First-principles data

Ge replacing Ga, plus added H, near the interface of an amorphous Al2O3 layer on amorphous InGa3Zn2O8, 2.1 Å into the amorphous InGa3Zn2O8 from interface 1; HISS (remark: one site in one model; a metastable level in HSE06; includes a wider rearrangement of the stack; the same calculation in HSE06 missed its lab check); +1/0 CTL referenced to the VBM of amorphous InGa3Zn2O8 2.70 eV
a Ga vacancy with added H near the interface of amorphous HfO2 on amorphous InGa3Zn2O8, 3.0 Å into the amorphous InGa3Zn2O8 from interface 1; HSE06 hybrid DFT (remark: one site in one model; a metastable level; the glass itself may hold the carrier; includes a wider rearrangement of the stack; this method missed its lab check); 0/-1 CTL referenced to the VBM of amorphous InGa3Zn2O8 2.57 eV